gas-phase reaction ZnMeF → ZnF + Me by a collision-limit estimate on PBE0-D3(BJ) (remark: not checked against measurements) → log10 of an upper bound on the high-pressure rate constant in s⁻¹ (200 °C) -16.3, log10 of an upper bound on the high-pressure rate constant in s⁻¹ (300 °C) -10.4, log10 of an upper bound on the high-pressure rate constant in s⁻¹ (400 °C) -6.2